Simulation summary

IrGaAl₂ in Cmcm, on the lattice of CoGaAl2; r²SCAN; electron-phonon coupling constant λ: 0.388; electrons' mean free path at 300 K: 9.458 nm
Ta₂NbB₄ in Immm; r²SCAN; electron-phonon coupling constant λ: 0.354; electrons' mean free path at 300 K: 11.86 nm
ZrNi4In in F-43m; r²SCAN; electron-phonon coupling constant λ: 0.427; electrons' mean free path at 300 K: 4.044 nm
Cu₆SnSb in Fm3̄m; r²SCAN; electron-phonon coupling constant λ: 0.337; electrons' mean free path at 300 K: 12.56 nm